Calculated properties

Within r²SCAN, an Ag2 S3 Sb1(010) slab in Imm2 (11.8 Å film) (remark: doubtful: the cell's symmetry or starting geometry may have kept it from a lower structure) is found to have a density of states within about 0.2 eV of the Fermi level of 0.200 states/eV per atom.